With OFR2, we obtain for Sc2TiB6 [#191] an average DOS within approximately ±0.2 eV of the Fermi level of 0.270 states/eV per atom. Calculations on Ru2IrNi2Al5 [#99] (uniaxially strained by +3% along [100]) with SCAN yield an average DOS within approximately ±0.2 eV of the Fermi level of 0.393 states/eV per atom. Calculations on InAl3N3As [#160] with PBEsol+D3(BJ) yield an average DOS within approximately ±0.2 eV of the Fermi level of 0.142 states/eV per atom. With r2SCAN meta-GGA, we obtain for α′-Ag3In [#221] an average DOS within approximately ±0.2 eV of the Fermi level of 0.290 states/eV per atom, a mean carrier speed at the Fermi energy of 12.70 10⁵ m/s, a direction-averaged ω_p of 8.576 eV and a (ρλ)_avg over directions of 9.105 10⁻¹⁶ Ω m². With MS-PBEl, we obtain for HfNbGaC [#164] an average DOS within approximately ±0.2 eV of the Fermi level of 0.279 states/eV per atom. Calculations on rock-salt scandium nitride (uniaxially strained by +4.5% along [111]) with DFT-LDA yield an average DOS within approximately ±0.2 eV of the Fermi level of 0.037 states/eV per atom, an E_strained − E_unstrained of 28.31 meV per atom and a σ_uniaxial (tensile > 0) of 18.76 GPa. Calculations on In4BAs3Sb2 [#160] with HSE06 hybrid DFT yield an average DOS within approximately ±0.2 eV of the Fermi level of 0.064 states/eV per atom. Calculations on Cu3AsTe4 [#215] (under 0.5 GPa pressure) with PBEsol+D3(BJ) yield an average DOS within approximately ±0.2 eV of the Fermi level of 0.438 states/eV per atom. With r2SCAN meta-GGA, we obtain for YLa [#164] (remark: doubtful) an average DOS within approximately ±0.2 eV of the Fermi level of 1.813 states/eV per atom and a mean carrier speed at the Fermi energy of 2.022 10⁵ m/s. Calculations on Zr5Si [#65] (at the lattice parameters of Ta5Si) with DFT (PBEsol) yield an average DOS within approximately ±0.2 eV of the Fermi level of 1.133 states/eV per atom, a direction-averaged ω_p of 4.709 eV and a (ρλ)_avg over directions of 8.303 10⁻¹⁶ Ω m². Calculations on Ti2W5 [#166] with DFT (PBEsol) yield an average DOS within approximately ±0.2 eV of the Fermi level of 0.806 states/eV per atom, a modulus of rigidity (Hill average) of 95.47 GPa, a VRH Young's modulus of 254.6 GPa, a C11 of 372.4 GPa, a C12 of 196.4 GPa and a C13 of 185.2 GPa. Calculations on ZrWGeS6 [P3m1] with rVV10 yield an average DOS within approximately ±0.2 eV of the Fermi level of 0.240 states/eV per atom, a modulus of rigidity (Hill average) of 27.16 GPa, a VRH Young's modulus of 67.44 GPa, a C11 of 140.0 GPa, a C12 of 35.56 GPa and a C13 of 13.67 GPa.